Relaxed structures from a DFT study of an ordered monolayer of the sulfonic acid C4H10O3S (R-SO3H → RSO3* + H*, R = butyl, H* on a surface anion) on bare MgO(100)

They can include metastable forms, forms that only their symmetry keeps from distorting, and reference structures, such as a clean host or a free molecule. Many lattices were held, and may come from another functional. Learned potentials proposed many of the starting structures, and made any amorphous part.

A slab (8 C, 20 H, 15 Mg, 21 O and 2 S atoms), relaxed in rev-vdW-DF2 with the first 10 atoms held:
66
Lattice="-5.9328 2.9664 0 -2.9664 -5.9328 0 0 0 30" pbc="T T F"
O -4.468 -4.457 1
Mg -5.951 -2.973 1.04
Mg -2.985 -2.973 1.04
O -7.435 -1.491 1
O -4.468 -1.491 1
O -1.502 -1.491 1
Mg -5.951 -0.007 1.04
Mg -2.985 -0.007 1.04
Mg -0.018 -0.007 1.04
O -4.468 1.476 1
Mg -4.469 -4.451 3.11
Mg -7.424 -1.48 3.143
Mg -4.474 -1.481 3.094
O -5.937 -0.032 3.139
O -0.032 0.011 3.123
O -5.915 -2.98 3.183
O -3.018 -2.952 3.18
Mg -1.494 -1.492 3.157
O -2.988 -0.011 3.182
Mg -4.476 1.449 3.157
O -7.453 -1.517 5.162
O -1.49 -1.43 5.207
O -4.483 1.438 5.202
Mg -5.899 2.899 5.224
O -4.388 -4.463 5.346
Mg -6.11 -2.956 5.331
Mg -2.822 -2.969 5.342
Mg -2.982 -0.01 5.397
O -4.479 -1.52 5.513
Mg -6.015 0.058 5.493
H -4.507 -4.256 6.315
H -4.471 -1.594 6.503
O -5.714 -3.28 7.307
O -2.849 -2.956 7.379
O -2.978 0.237 7.45
O -6.354 -0.318 7.488
S -3.297 1.531 8.142
S -1.682 -3.256 8.274
O -4.682 1.7 8.49
H -1.142 -1.042 8.805
O -7.847 -1.473 9.08
H -4.242 -4.688 9.294
C -1.55 -1.872 9.397
C -5.26 -4.406 9.612
H -4.855 -2.291 9.677
H -2.587 -1.632 9.683
H -5.657 0.328 10.249
H -2.711 0.718 10.234
C -5.252 -3.072 10.352
H -6.28 -2.765 10.604
C -6.601 0.774 10.604
H -5.83 2.781 10.737
H -7.1 0.02 11.239
H -3.383 -3.539 11.336
C -6.29 2.038 11.41
C -4.388 -3.175 11.614
H -3.849 -1.065 11.709
H -1.302 -0.485 11.778
H -4.816 -3.941 12.287
H -4.397 1.367 12.26
C -4.281 -1.846 12.357
C -5.363 1.78 12.596
H -5.272 -1.489 12.679
H -8.12 -3.222 13.148
H -3.642 -1.93 13.25
H -5.802 1.059 13.306

A slab (8 C, 20 H, 15 Mg, 21 O and 2 S atoms), relaxed in rev-vdW-DF2 with the first 10 atoms held:
66
Lattice="-5.9328 2.9664 0 -2.9664 -5.9328 0 0 0 30" pbc="T T F"
O -4.468 -4.457 1
Mg -5.951 -2.973 1.04
Mg -2.985 -2.973 1.04
O -7.435 -1.491 1
O -4.468 -1.491 1
O -1.502 -1.491 1
Mg -5.951 -0.007 1.04
Mg -2.985 -0.007 1.04
Mg -0.018 -0.007 1.04
O -4.468 1.476 1
O -2.999 -5.915 3.139
Mg -4.46 -4.47 3.099
Mg -4.473 -1.47 3.083
O -5.949 -0.034 3.127
Mg -4.494 1.454 3.14
O -5.9 -2.979 3.174
O -3.027 -2.955 3.2
Mg -7.436 -1.481 3.155
Mg -1.479 -1.482 3.187
O -2.979 -0.016 3.177
O -4.461 1.422 5.123
Mg -6.087 -2.951 5.248
O -7.439 -1.5 5.183
Mg -2.833 -2.98 5.327
O -1.513 -1.426 5.26
Mg -3.011 0.007 5.396
Mg -5.865 2.874 5.419
O -4.419 -4.479 5.456
O -4.494 -1.51 5.519
Mg -6.031 0.059 5.559
H -4.488 -4.244 6.419
H -4.466 -1.639 6.502
O -5.879 -3.151 7.291
O -2.992 -2.975 7.367
O -3.567 0.457 7.522
O -5.294 2.291 7.52
O -6.498 -0.237 7.628
S -3.928 1.862 7.877
S -1.862 -3.128 8.341
H -1.426 -0.833 8.684
C -1.879 -1.618 9.307
O -8.021 -1.245 9.282
H -2.946 -1.386 9.45
H -5.506 -2.18 9.571
C -6.749 -3.933 9.663
H -4.604 -3.666 9.948
H -7.676 -3.432 9.965
H -3.768 0.965 10.038
C -5.546 -3.123 10.14
H -6.06 0.809 10.46
C -1.154 -1.794 10.638
H -0.585 0.287 10.863
H -1.655 -2.584 11.221
C -1.118 -0.491 11.439
C -5.707 -2.811 11.631
H -4.46 -1.028 11.627
H -2.151 -0.121 11.568
H -6.661 -2.27 11.772
H -3.601 -2.514 12.104
H -5.791 -3.752 12.207
C -4.557 -1.974 12.185
H -5.374 1.914 12.719
C -0.47 -0.669 12.812
H -4.715 -1.72 13.246
H -3.389 -5.648 13.362
H -1.038 -1.387 13.427

A slab (8 C, 20 H, 15 Mg, 21 O and 2 S atoms), relaxed in rev-vdW-DF2 with the first 10 atoms held:
66
Lattice="-8.8991 5.9328 0 -2.9664 -2.9664 0 0 0 30" pbc="T T F"
O -4.468 -1.491 1
O -1.502 -1.491 1
Mg -5.951 -0.007 1.04
Mg -2.985 -0.007 1.04
Mg -0.018 -0.007 1.04
O -7.435 1.476 1
O -4.468 1.476 1
Mg -8.917 2.96 1.04
Mg -5.951 2.96 1.04
O -7.435 4.442 1
Mg -1.51 -1.488 3.134
O -3.018 0.017 3.146
O -0.023 -0.007 3.099
Mg -7.437 1.488 3.123
Mg -4.453 1.47 3.111
O -8.897 2.931 3.14
Mg -7.45 4.452 3.142
Mg -4.463 -1.502 3.157
O -5.966 0.018 3.22
O -5.92 2.938 3.207
O -4.449 -1.543 5.195
O -1.511 -1.494 5.211
Mg -0.023 -0.014 5.214
O -7.48 4.457 5.174
Mg -6.041 3.075 5.32
Mg -5.825 -0.108 5.381
Mg -2.898 -0.114 5.421
O -7.343 1.43 5.354
O -4.478 1.53 5.41
Mg -9.033 3.061 5.387
H -7.495 1.618 6.325
H -4.466 1.543 6.402
O -8.753 2.525 7.33
O -5.719 -0.117 7.449
O -3.294 -0.026 7.425
O -5.992 3.086 7.362
S -9.178 1.37 8.18
S -4.493 -0.125 8.312
H -1.274 0.522 8.35
O -7.536 4.516 8.727
C -4.314 -1.692 9.146
H -7.019 1.416 9.085
O -4.549 0.905 9.333
C -8.007 1.197 9.518
H -2.203 -1.374 9.587
H -2.299 1.125 9.676
H -5.062 3.085 9.749
C -3.11 -1.756 10.09
H -2.907 -2.832 10.24
H -8.289 3.121 10.466
C -8.323 2.054 10.738
H -9.349 1.839 11.084
H -3.417 0.002 11.334
C -3.303 -1.087 11.454
H -6.296 1.92 11.493
H -4.253 -1.442 11.896
C -7.325 1.764 11.865
H -1.181 -1.085 11.969
H -7.384 0.693 12.137
C -2.145 -1.403 12.4
H -10.973 3.446 12.592
H -7.5 3.699 12.857
C -7.573 2.627 13.102
H -2.263 -0.896 13.371
H -8.58 2.451 13.514
H -6.841 2.412 13.896

A slab (4 C, 10 H, 9 Mg, 12 O and 1 S atoms), relaxed in rev-vdW-DF2 with the first 6 atoms held:
36
Lattice="-5.9328 2.9664 0 -2.9664 -2.9664 0 0 0 30" pbc="T T F"
O -4.468 -1.491 1
O -1.502 -1.491 1
Mg -5.951 -0.007 1.04
Mg -2.985 -0.007 1.04
Mg -0.018 -0.007 1.04
O -4.468 1.476 1
Mg -4.474 1.48 3.097
O -5.933 2.948 3.149
Mg -4.47 -1.486 3.156
O -5.947 -0.014 3.172
O -3.003 0.014 3.152
Mg -7.423 1.47 3.151
O -4.484 -1.47 5.244
O -7.404 1.473 5.181
Mg -3.065 -2.886 5.334
Mg -2.907 -0.078 5.276
Mg -5.948 -0.019 5.371
O -4.405 1.395 5.401
H -4.642 1.6 6.355
O -8.503 -0.183 7.297
O -6.126 0.127 7.485
S -7.443 0.463 8.118
O -1.806 -1.113 8.396
H -4.437 0.522 9.11
H -2.841 1.216 9.404
C -7.44 -0.359 9.708
C -3.881 1.207 9.771
H -5.535 2.627 10.012
H -6.888 0.334 10.364
H -3.865 -1.421 10.719
H -2.281 -0.716 11.082
C -3.925 0.698 11.218
C -3.343 -0.704 11.374
H -4.972 0.711 11.578
H -3.375 1.404 11.868
H -3.423 -1.063 12.413

A slab (4 C, 10 H, 9 Mg, 12 O and 1 S atoms), relaxed in rev-vdW-DF2 with the first 6 atoms held:
36
Lattice="-5.9328 2.9664 0 -2.9664 -2.9664 0 0 0 30" pbc="T T F"
O -4.468 -1.491 1
O -1.502 -1.491 1
Mg -5.951 -0.007 1.04
Mg -2.985 -0.007 1.04
Mg -0.018 -0.007 1.04
O -4.468 1.476 1
Mg -7.423 1.467 3.054
Mg -4.486 -1.473 3.17
O -5.974 0.021 3.151
O -2.958 -0.035 3.165
O -0.015 -0.008 3.175
Mg -4.463 1.476 3.192
O -4.423 -1.551 5.194
Mg -3.06 0.078 5.322
O -4.494 1.522 5.256
Mg -5.937 2.951 5.261
Mg -5.85 -0.1 5.601
O -7.384 1.436 5.635
H -1.696 -1.297 6.573
O -3.039 -0.137 7.323
O -5.455 -0.247 7.635
S -4.13 -0.607 8.222
O -3.927 -2.003 8.577
H -7.247 -0.608 9.118
H -5.778 1.541 9.577
C -4.01 0.305 9.764
C -4.714 1.653 9.844
H -2.924 0.387 9.934
H -4.422 -0.395 10.51
H -1.801 -1.616 10.772
H -3.332 -2.39 11.212
C -4.586 2.204 11.27
C -8.191 0.612 11.45
H -6.481 -0.713 11.547
H -5.045 1.487 11.977
H -2.141 -1.99 12.483

A slab (4 C, 10 H, 9 Mg, 12 O and 1 S atoms), relaxed in rev-vdW-DF2 with the first 6 atoms held:
36
Lattice="-5.9328 2.9664 0 -2.9664 -2.9664 0 0 0 30" pbc="T T F"
O -4.468 -1.491 1
O -1.502 -1.491 1
Mg -5.951 -0.007 1.04
Mg -2.985 -0.007 1.04
Mg -0.018 -0.007 1.04
O -4.468 1.476 1
Mg -4.482 -1.483 3.087
O -0.04 0.015 3.147
Mg -1.497 -1.493 3.155
O -5.93 -0.018 3.152
O -2.983 -0.016 3.179
Mg -4.453 1.47 3.162
O -1.516 -1.474 5.239
O -4.44 1.489 5.205
Mg -5.88 2.894 5.23
O -4.427 -1.566 5.396
Mg -2.995 -0.02 5.366
Mg -6.016 0.086 5.414
H -4.606 -1.455 6.368
O -5.522 -0.073 7.41
O -3.095 0.018 7.429
S -4.308 -0.04 8.3
H -7.421 -0.677 8.542
O -4.255 -1.153 9.226
C -4.462 1.454 9.255
H -6.61 1.505 9.502
H -3.529 1.496 9.838
C -5.708 1.456 10.137
H -2.599 -2.357 10.507
H -5.757 0.52 10.717
C -5.693 2.653 11.092
H -1.919 -0.104 11.275
H -7.782 -0.399 11.759
C -1.034 -0.191 11.926
H -3.962 -2.26 12.563
H -1.179 -1.066 12.58

A slab (8 C, 20 H, 21 Mg, 27 O and 2 S atoms), relaxed in rev-vdW-DF2 with the first 14 atoms held:
78
Lattice="-8.8991 2.9664 0 -2.9664 -5.9328 0 0 0 30" pbc="T T F"
O -4.468 -4.457 1
Mg -8.917 -2.973 1.04
Mg -5.951 -2.973 1.04
Mg -2.985 -2.973 1.04
O -10.401 -1.491 1
O -7.435 -1.491 1
O -4.468 -1.491 1
O -1.502 -1.491 1
Mg -8.917 -0.007 1.04
Mg -5.951 -0.007 1.04
Mg -2.985 -0.007 1.04
Mg -0.018 -0.007 1.04
O -7.435 1.476 1
O -4.468 1.476 1
Mg -4.448 -4.459 3.082
Mg -7.448 -1.489 3.13
Mg -1.488 -1.491 3.13
O -8.918 -0.007 3.115
Mg -4.487 1.477 3.083
O -2.998 -5.915 3.153
O -8.904 -2.999 3.154
O -5.946 -3.026 3.193
O -3.015 -2.983 3.158
Mg -10.412 -1.495 3.172
Mg -4.467 -1.49 3.173
O -5.921 0.002 3.158
O -2.989 0.045 3.195
Mg -7.423 1.481 3.173
O -7.467 -1.508 5.131
O -1.468 -1.472 5.13
O -4.468 -1.491 5.243
Mg -8.918 -0.008 5.242
Mg -5.937 -2.839 5.298
O -10.441 -1.48 5.258
Mg -2.998 -0.144 5.307
O -7.394 1.464 5.262
Mg -8.987 -2.878 5.408
Mg -2.872 -2.914 5.406
Mg -6.062 -0.068 5.406
Mg -8.849 2.864 5.414
O -4.468 -4.415 5.543
O -4.472 1.43 5.536
H -4.599 -4.503 6.517
H -7.286 -4.398 6.506
O -6.133 -2.901 7.422
O -2.826 -0.112 7.443
O -8.526 -2.396 7.516
O -0.423 -0.561 7.521
O -2.083 -2.449 7.605
O -6.834 -0.549 7.631
S -7.173 -1.952 7.929
S -1.764 -1.046 7.93
H -5.23 1.237 8.765
H -2.366 -3.732 9.72
H -9.885 -3.095 9.666
C -7.152 -2.101 9.715
C -1.745 -0.909 9.717
H -6.113 -3.969 9.85
C -5.244 1.447 9.846
H -3.759 -1.699 9.887
H -1.848 0.17 9.902
H -8.066 -1.584 10.049
H -6.28 -1.513 10.041
H -0.726 -1.206 10.011
H -7.385 1.17 10.016
C -7.061 -3.542 10.219
C -6.634 1.943 10.241
H -5.04 0.479 10.338
C -2.805 -1.738 10.443
C -2.391 -3.195 10.682
H -10.255 -0.244 11.075
H -4.359 -3.883 11.33
H -6.981 -3.483 11.321
H -6.689 2.179 11.319
H -2.991 -1.252 11.419
C -3.312 -3.903 11.674
H -3.023 -4.957 11.811
H -3.283 -3.414 12.662

A slab (8 C, 20 H, 21 Mg, 27 O and 2 S atoms), relaxed in rev-vdW-DF2 with the first 14 atoms held:
78
Lattice="-8.8991 2.9664 0 -2.9664 -5.9328 0 0 0 30" pbc="T T F"
O -4.468 -4.457 1
Mg -8.917 -2.973 1.04
Mg -5.951 -2.973 1.04
Mg -2.985 -2.973 1.04
O -10.401 -1.491 1
O -7.435 -1.491 1
O -4.468 -1.491 1
O -1.502 -1.491 1
Mg -8.917 -0.007 1.04
Mg -5.951 -0.007 1.04
Mg -2.985 -0.007 1.04
Mg -0.018 -0.007 1.04
O -7.435 1.476 1
O -4.468 1.476 1
Mg -4.473 -4.456 3.086
O -8.943 -2.955 3.149
Mg -10.397 -1.489 3.085
Mg -7.435 -1.496 3.133
O -8.945 -0.013 3.141
O -5.947 -0.005 3.118
O -2.978 -5.888 3.206
O -5.927 -3.001 3.155
O -2.991 -3.023 3.209
Mg -4.477 -1.502 3.169
Mg -1.506 -1.487 3.152
O -2.962 0.005 3.158
Mg -7.424 1.483 3.153
Mg -4.46 1.476 3.158
O -7.477 -1.466 5.141
O -1.494 -1.487 5.149
O -4.504 -1.501 5.242
O -7.397 1.484 5.229
O -4.44 1.453 5.226
Mg -8.838 -3.06 5.348
Mg -8.821 0.039 5.287
Mg -5.964 -0.012 5.261
Mg -3.092 -0.046 5.337
Mg -6.034 -2.881 5.395
Mg -2.964 -2.824 5.432
Mg -8.916 2.809 5.414
O -4.418 -4.408 5.607
O -10.441 -1.48 5.561
H -10.258 -1.539 6.532
H -4.595 -4.54 6.569
O -8.783 -2.687 7.433
O -6.315 -2.618 7.494
O -0.43 -0.638 7.526
O -2.82 -0.122 7.458
O -2.148 -2.485 7.583
O -7.645 -0.54 7.805
S -1.786 -1.088 7.93
S -7.574 -1.994 7.979
H -5.539 1.047 8.653
H -6.411 -4.101 9.671
H -10.226 -3.45 9.711
C -7.591 -2.308 9.742
C -1.777 -0.99 9.714
C -5.508 1.18 9.745
H -2.436 -3.786 9.751
H -3.82 -1.726 9.797
H -1.826 0.09 9.917
H -0.781 -1.349 10.015
H -7.617 0.786 10.036
C -7.36 -3.771 10.126
H -8.558 -1.918 10.098
H -6.791 -1.662 10.139
H -5.238 0.195 10.167
C -6.894 1.589 10.242
C -2.897 -1.772 10.403
C -2.533 -3.231 10.7
H -4.564 -3.88 11.162
H -7.219 -3.789 11.224
H -10.437 -0.293 11.184
H -6.894 1.797 11.328
H -3.124 -1.258 11.355
C -3.558 -3.903 11.612
H -3.297 -4.955 11.807
H -3.622 -3.387 12.584

A slab (8 C, 20 H, 21 Mg, 27 O and 2 S atoms), relaxed in rev-vdW-DF2 with the first 14 atoms held:
78
Lattice="-8.8991 2.9664 0 -2.9664 -5.9328 0 0 0 30" pbc="T T F"
O -4.468 -4.457 1
Mg -8.917 -2.973 1.04
Mg -5.951 -2.973 1.04
Mg -2.985 -2.973 1.04
O -10.401 -1.491 1
O -7.435 -1.491 1
O -4.468 -1.491 1
O -1.502 -1.491 1
Mg -8.917 -0.007 1.04
Mg -5.951 -0.007 1.04
Mg -2.985 -0.007 1.04
Mg -0.018 -0.007 1.04
O -7.435 1.476 1
O -4.468 1.476 1
Mg -4.468 -4.465 3.078
O -8.919 -2.965 3.116
O -5.935 -3.013 3.148
Mg -7.442 -1.475 3.134
Mg -4.472 -1.494 3.137
Mg -1.494 -1.489 3.131
O -5.948 -0.011 3.113
Mg -7.436 1.465 3.15
Mg -4.473 1.471 3.145
O -2.99 -2.986 3.189
Mg -10.391 -1.474 3.171
O -8.937 0.019 3.154
O -2.948 -0.003 3.193
O -0.051 0.008 3.207
O -4.503 -1.516 5.141
Mg -8.898 -2.976 5.206
O -7.437 -1.505 5.222
O -7.38 1.461 5.208
O -7.45 -4.428 5.256
Mg -6.018 -2.894 5.276
O -10.39 -1.471 5.254
Mg -5.965 -0.024 5.269
Mg -11.703 -2.992 5.376
Mg -2.995 -2.976 5.355
O -1.518 -1.479 5.372
Mg -8.834 -0.086 5.442
Mg -3.165 -0.005 5.383
O -4.525 -4.499 5.546
H -1.472 -1.356 6.354
H -4.419 -4.471 6.53
O -3.366 -2.796 7.399
O -9.021 2.684 7.412
O -3.168 -0.354 7.47
O -8.791 0.253 7.485
H -6.383 1.795 7.55
O -5.368 -1.401 7.856
S -3.914 -1.537 8
S -8.602 1.514 8.256
H -7.754 -2.228 8.441
C -6.855 1.734 8.546
H -10.121 -2.1 9.004
H -6.506 0.801 9.017
C -9.553 -2.961 9.399
C -8.063 -2.613 9.429
O -9.251 1.49 9.549
H -7.47 -3.528 9.603
H -5.633 -4.854 9.736
C -3.533 -1.727 9.733
H -2.47 -2.01 9.764
H -4.144 -2.604 10.006
H -8.328 -0.65 10.338
H -9.924 -3.151 10.421
H -4.785 -0.055 10.352
C -7.747 -1.571 10.499
H -6.678 -1.312 10.494
C -3.825 -0.524 10.632
C -2.711 0.527 10.692
H -1.739 0.019 10.788
H -7.996 -1.949 11.505
H -3.98 -0.928 11.65
H -6.864 -3.953 11.822
C -5.883 -4.449 11.865
H -5.113 -3.661 11.89
H -2.863 0.941 12.823
